orthorhombic rubidium ferrite (Pbca) | r2SCAN+U | B0: 58 GPa
tetragonal lithium iron nitride (I-42d) | r2SCAN | B0: 104 GPa
orthorhombic PdAuIn2 (Cmcm) | r2SCAN+rVV10 | B0: 111 GPa
LiBeP (P4/nmm) | r2SCAN | B0: 65 GPa